1. rhombohedral AuVS₂ in R-3m: r2SCAN computed energy gap 0.00 eV
2. rhombohedral Hf₂In₂N in R-3m, at the lattice parameters of Ti₂In₂N: PET-MAD-S 1.6 (machine-learned potential) softest optical mode frequency at q = 0 (negative if unstable) 63.35 cm⁻¹
3. tetragonal Ga₄PAs₂Sb in P-4m2: GFN1-xTB (tight binding) softest optical mode frequency at q = 0 (negative if unstable) 35.26 cm⁻¹
4. monoclinic LiCuGa₂Se₂S₂ in C2: PBEsol (remark: doubtful) static k value 10.1
5. hexagonal Ti₃Ir₂Ga₃ in P-62m: BEEF-vdW mean atomic volume 16.1 A^3/atom
6. orthorhombic MgPb₂S₂Se in Immm: PBEsol computed smallest valence-to-conduction band gap at the same k-point 1.221 eV
7. L12 PtNi3 in Pm-3m, +1% biaxial strain in the (110) plane: SCAN density of electronic states g(E) within roughly 0.2 eV on either side of the Fermi level 0.682 states/eV per atom, avg. Fermi velocity v_F 4.080 10⁵ m/s, DOS spin polarization near E_F -51.50 %, highest spin moment of any atom 0.993 μB
8. monoclinic GaGeTe (gallium germanium telluride) in C2/m: LDA (remark: doubtful: differences from other cells or methods may come from unequal k-meshes, smearings or other settings) softest optical mode frequency at q = 0 (negative if unstable) 40.17 cm⁻¹
9. tetragonal ReFe₄ in I4/mmm: PBEsol magnetization M 1.76 μ_B/atom
10. orthorhombic WMoIrCo in Pmmm, (001) plane strained biaxially by +2.4%: HSE06 density of electronic states g(E) within roughly 0.2 eV on either side of the Fermi level 0.375 states/eV per atom, avg. Fermi velocity v_F 7.905 10⁵ m/s, strain energy 27.44 meV atom⁻¹, mean in-plane normal stress in the tension-positive convention 13.53 GPa
11. zinc-blende boron nitride, uniaxial strain ∥ [001]: +3.6%, transverse dimensions constant: r2SCAN strain energy 19.07 meV atom⁻¹, uniaxial tensile stress (negative in compression) 28.48 GPa
12. trigonal Ti₃Ta₃C₄Si₂ in P3m1: r2SCAN E_form -0.84 eV per atom
13. hexagonal CoGeN₂ in P6₃/mmc: PBEsol elastic stiffness coefficient c33 507.9 GPa, elastic stiffness coefficient c44 99.18 GPa, ν_H 0.323, polycrystalline longitudinal sound velocity 6.963 km/s, shear sound speed (polycrystalline) 3.560 km/s, Debye characteristic temperature from elastic data 550.3 K
14. tetragonal CsRbCa₂P₂ in P4mm: LDA directionally averaged hole effective mass (harmonic mean) 0.711 m_0
15. tetragonal BaPtCuGe₂ in I-4m2: HSE06 computed energy gap 0.00 eV
16. AuPbCl3 in Pm: PBEsol (remark: doubtful) directionally averaged hole effective mass (harmonic mean) 2.749 m_0